Computed values

Hg3In2As4Se12 (P-42c) by r2SCAN+rVV10 => volume 30.9 Å³ per atom
Ag2 Au1 In3 O6 (C2/m) by r2SCAN+rVV10 => volume 14.6 Å³ per atom
Al1 Nb1 Te1 (P4/nmm) by r2SCAN meta-GGA => volume 20.0 Å³ per atom
Al8 C8 S2 Zr3 (P-3m1) by r2SCAN meta-GGA => volume 13.5 Å³ per atom
Mg3 O8 V2 (Cmce) by DFT (PBEsol) => volume 11.0 Å³ per atom
Se4 Sn1 Te8 Zn11 (P1) by r2SCAN+rVV10 => volume 26.8 Å³ per atom
Cu4 Pt8 Y1 (I4/mmm) by r2SCAN meta-GGA => volume 15.1 Å³ per atom
Al3 Bi4 Ir3 La2 O18 (P-3) by r2SCAN meta-GGA => volume 11.7 Å³ per atom
Rh1 W1 (Pmma) by r2SCAN meta-GGA => volume 14.6 Å³ per atom
Al4Mo5ReN12 (Amm2) by r2SCAN meta-GGA => volume 9.7 Å³ per atom
Pt3Pb3Bi4 (P4/m) by r2SCAN meta-GGA => volume 26.3 Å³ per atom
Al2 Pd1 Ru1 (Pmma) by r2SCAN meta-GGA => volume 13.6 Å³ per atom